First-principles data

formula, symmetry, system, theory, remark, result
Ti₅S₇Se₃, "P3m1, #156", cell parameters taken from Hf₅S₇Se₃, optB88-vdW, doubtful, density of states N(E) averaged over approximately EF ± 0.4 eV 0.257 states/eV per atom
Mo₃CrN₄, "C2/m, #12", pressure: 15 GPa, LDA, -, density of states N(E) averaged over approximately EF ± 0.4 eV 0.553 states/eV per atom; largest single-site spin moment (m_max) 0.000 μB
Hf3Mo3CN5, P3m1, -, GGA-PBEsol, -, density of states N(E) averaged over approximately EF ± 0.4 eV 0.495 states/eV per atom
Bi8Se3S, P3m1, +0.8% uniaxial strain along [0001], GGA-PBE, -, "density of states N(E) averaged over approximately EF ± 0.4 eV 0.432 states/eV per atom; σ (uniaxial, tension positive) 0.322 GPa"
CaCl2-type vanadium dioxide, -, -, r²SCAN, -, density of states N(E) averaged over approximately EF ± 0.4 eV 0.471 states/eV per atom; spin polarisation of the electronic states near the Fermi level 99.60 %; largest single-site spin moment (m_max) 1.129 μB
LuMn₄Al₈, "I4/mmm, #139", applied [110]–[001] shear of +2.4%, WC, -, density of states N(E) averaged over approximately EF ± 0.4 eV 0.659 states/eV per atom
SnSi₁₁, "P3m1, #156", cell parameters taken from GeSi₁₁, LDA, -, density of states N(E) averaged over approximately EF ± 0.4 eV 0.078 states/eV per atom
Mg5Co9P7, P-6, -, GGA-PBE, -, density of states N(E) averaged over approximately EF ± 0.4 eV 0.639 states/eV per atom